DFT results

Task: estimate the LAK on r2SCAN geometries result for an H atom (of a hydroxyl; nearest O at 0.983 and 1.79 Å; its O has Ga at 1.87 Å (which has 4 O), In at 2.26 Å (6 O)) at interstitial H (charge +1; as a hydroxyl; nearest metals Ga at 2.4 Å, Ga at 2.6 Å, In at 2.7 Å, In at 2.8 Å and Ga at 2.9 Å) in a-InGaZnO$_{4}$ model prepared by cooling at 270 K/ps (remark: such values missed their lab check, which had only other elements; a learned potential made the glass).
Answer: ²H NMR quadrupolar coupling parameter C_Q 0.233 MHz and electric field gradient asymmetry parameter 0.07